Computed values

At the rev-vdW-DF2 level, an ordered monolayer of the alkyne C14H26 (R-C≡CH → RCC* + ½ H2, R = dodecyl) on bare Au(111) surface (areal density 3.92 nm⁻², 2-molecule supercell) (remark: this kind of calculation missed its lab check; such tilts were far too large; without the herringbone reconstruction) shows a mean tilt of the tails from the surface normal of 49 degrees.
At the rev-vdW-DF2 level, an ordered monolayer of the carboxylic acid C13H26O2 (R-COOH → RCOO* + ½ H2, R = dodecyl) on bare Ta(110) surface (areal density 5.21 nm⁻², 2-molecule supercell) (remark: this kind of calculation missed its lab check; such tilts were far too large; a carboxylate has bent over, and binds through its carbon too) shows a mean tilt of the tails from the surface normal of 4 degrees.